compound; symmetry; method; result
AlIn2; I4/mcm; r2SCAN meta-GGA; "plasma energy ħω_p 8.70 eV; r.m.s. Fermi speed 13.0 ×10⁵ m/s; λ × ρ_0 8.73 ×10⁻¹⁶ Ω m²; min. plasma freq. 8.61 eV; maximum plasma energy ħω_p 8.88 eV; ρλ along the most favorable axis 8.55 ×10⁻¹⁶ Ω m²"
Cu4PtLa; P-6m2; r2SCAN meta-GGA; "rigidity modulus 40.1 GPa; Young's modulus E 109 GPa; Poisson ratio 0.36; calculated density 10 g/cc; hydrostatic bulk modulus 125 GPa; universal elastic anisotropy index 0.18"
C9H12O8Zn; P-1; r2SCAN+rVV10; "hole eff. mass (6° from a) 15 m_e; effective mass of holes at 19° to the b-axis 33 m_e"
Mg3Si4O12; Cc; HSE06 hybrid DFT; "theoretical min. direct gap 5.52 eV; theoretical fundamental gap including spin–orbit effects 5.52 eV"